Calculated properties

When MoCl₄→NH₃→H₂ thermal ALD of Mo₂N on Mo/N-terminated β-Mo₂N (001) (doses: 10 Pa for 2 s then 100 Pa for 10 s then 100 Pa for 10 s, with 5 s purges) is calculated with a mean-field microkinetic model on rev-vdW-DF2 (worse than guessing on published processes) (remark: this model missed its lab check; the model lacks some of a nitride's states, so a lack of growth may be false; saturation is unsure, as dense layers rebuild the surface; no growth of Mo2N; that may be false, as this functional puts deposition too far uphill), the net number of Mo atoms deposited per unit area per cycle at 100 °C is 0.00 atoms/nm², the net number of N atoms deposited per unit area per cycle at 100 °C is 0.00 atoms/nm², the net number of Mo atoms deposited per unit area per cycle at 200 °C is 0.00 atoms/nm², the net number of N atoms deposited per unit area per cycle at 200 °C is 0.00 atoms/nm², the net number of Mo atoms deposited per unit area per cycle at 300 °C is 0.0063 atoms/nm² and the net number of N atoms deposited per unit area per cycle at 300 °C is 0.0063 atoms/nm².
We ran a mean-field microkinetic model on rev-vdW-DF2 (worse than guessing on published processes) on thermally activated (plasma-free) ALD of Mo₅Si₃ on Mo₅Si₃(110) with Si termination, half-cycles in the order MoBr₄, Si₃H₈ (doses: 10 Pa for 2 s then 100 Pa for 10 s, with 5 s purges) (remark: this model missed its lab check; growth from the precursor alone may be false; some by-products' volatility is assumed; no growth of Mo5Si3; that may be false, as this functional puts deposition too far uphill) and found that its net number of Mo atoms deposited per unit area per cycle at 100 °C is 0.00 atoms/nm², its net number of Si atoms deposited per unit area per cycle at 100 °C is 0.00 atoms/nm², its net number of Mo atoms deposited per unit area per cycle at 200 °C is 0.00 atoms/nm², its net number of Si atoms deposited per unit area per cycle at 200 °C is 0.00 atoms/nm², its net number of Mo atoms deposited per unit area per cycle at 300 °C is 0.00 atoms/nm² and its net number of Si atoms deposited per unit area per cycle at 300 °C is 0.00 atoms/nm².
When thermal ALD of MoSi2 on Mo/Si-terminated tetragonal MoSi2(110) from MoF5, then SiH3Cl (doses: 10 Pa for 2 s then 100 Pa for 10 s, with 5 s purges) is calculated with a mean-field microkinetic model on r2SCAN+rVV10//rev-vdW-DF2 (worse than guessing on published processes) (remark: this model missed its lab check; growth from the precursor alone may be false; some by-products' volatility is assumed; self-limited growth; the amount may depend on the film's assumed reach; the outcome rests on a by-product's vapour pressure, which is very unsure), the net number of Mo atoms deposited per unit area per cycle at 300 °C is 5.0 atoms/nm² and the net number of Si atoms deposited per unit area per cycle at 300 °C is 10 atoms/nm².